DFT results

Compound	Case	Method	Remark	log10 of the high-pressure-limit rate constant (cm³ molecule⁻¹ s⁻¹) at 100 °C	log10 of the high-pressure-limit rate constant (cm³ molecule⁻¹ s⁻¹) at 200 °C	log10 of the high-pressure-limit rate constant (cm³ molecule⁻¹ s⁻¹) at 300 °C	log10 of the high-pressure-limit rate constant (cm³ molecule⁻¹ s⁻¹) at 400 °C
metathesis reaction MoCl<sub>5</sub> + BH<sub>3</sub> → MoHCl<sub>4</sub> + BH<sub>2</sub>Cl in the gas phase	-	transition-state theory with Eckart tunneling on CCSD(T)//ωB97X-D3(BJ)	not checked against measurements; in ωB97M-V at 300 °C it's limited by collisions, so only an upper bound; overstated, as the saddle lies below the reactants; its basis overbinds saddles with such heavy atoms, so the barrier is probably too low	-9.2	-9.2	-9.4	-9.8
the gas-phase addition WO2Cl2 + SiH2Cl2 → WO(SiH2ClO)Cl3	-	transition-state theory with Eckart tunneling on r2SCAN-D4//ωB97X-D3(BJ)	not checked against measurements; may be far slower at low pressure	-21.3	-20.1	-19.2	-18.6
gas-phase insertion Si(CH3)3(N(CH3)2) + SiF2 → CH3N(CH3)Si(CH3)2SiF2CH3	-	transition-state theory with Eckart tunneling on PW6B95-D3(BJ)//ωB97X-D3(BJ)	the same calculation in ωB97M-V missed its lab check on rates; may be far slower at low pressure	-31.1	-27.9	-25.8	-24.3
gas-phase addition of SiH<sub>4</sub> to VOCl<sub>3</sub> to form V(SiH<sub>3</sub>)(OH)Cl<sub>3</sub>	-	transition-state theory with Eckart tunneling on PW6B95-D3(BJ)//ωB97X-D3(BJ)	not checked against measurements; may be far slower at low pressure	-35.6	-31.0	-28.0	-25.7
the gas-phase protolysis WF6 + HN(CH3)2 → W(N(CH3)2)F5 + HF	-	transition-state theory with Eckart tunneling on PBE0-D3(BJ)//ωB97X-D3(BJ)	the same calculation in ωB97M-V missed its lab check on rates	-26.1	-23.7	-22.0	-20.8
gas-phase oxidative addition Rh(C2H4)2(acac) + HCl → RhH(C2H4)2(acac)Cl	acac: acetylacetonate	transition-state theory with Eckart tunneling on PBE0-D3(BJ)//ωB97X-D3(BJ)	the same calculation in ωB97M-V missed its lab check on rates; may be far slower at low pressure	-21.1	-19.3	-18.2	-17.4
the gas-phase abstraction CrO2Cl2 + H → CrO2Cl + HCl	-	transition-state theory with Eckart tunneling on r2SCAN-D4//ωB97X-D3(BJ)	not checked against measurements	-9.6	-9.6	-9.7	-9.7
metathesis reaction SnCl<sub>4</sub> + SiH<sub>2</sub>Cl<sub>2</sub> → SnHCl<sub>3</sub> + SiHCl<sub>3</sub> in the gas phase	-	transition-state theory with Eckart tunneling on PW6B95-D3(BJ)//ωB97X-D3(BJ)	not checked against measurements	-32.0	-28.4	-26.0	-24.4
gas-phase insertion Si(CH3)3(N(CH3)2) + SiCl2 → CH3N(CH3)Si(CH3)2SiCl2CH3	-	transition-state theory with Eckart tunneling on PBE0-D3(BJ)//ωB97X-D3(BJ)	the same calculation in ωB97M-V missed its lab check on rates; may be far slower at low pressure	-26.1	-24.1	-22.7	-21.7
gas-phase conversion of Ir(acac)(cod) to IrH<sub>2</sub>(acac)(cod) via oxidative addition of H<sub>2</sub>	acac: acetylacetonate, cod: 1,5-cyclooctadiene	transition-state theory with Eckart tunneling on r2SCAN-D4//ωB97X-D3(BJ)	the same calculation in ωB97M-V missed its lab check on rates; may be far slower at low pressure	-18.8	-17.4	-16.4	-15.8
the gas-phase reaction HCl + Si(NH2)4 → NH3 + SiCl(NH2)3	second reactant: a molecular model of an amino group; surface modeled: silicon nitride	transition-state theory with Eckart tunneling on PBE0-D3(BJ)//ωB97X-D3(BJ)	not checked against measurements; overstated, as the saddle lies below the reactants	-10.4	-10.9	-11.3	-11.5
gas-phase proton-transfer reaction PtCl2(CO)2 + HCOOH → Pt(HCOO)Cl(CO)2 + HCl	-	transition-state theory with Eckart tunneling on r2SCAN-D4//ωB97X-D3(BJ)	the same calculation in ωB97M-V missed its lab check on rates	-19.2	-18.3	-17.7	-17.2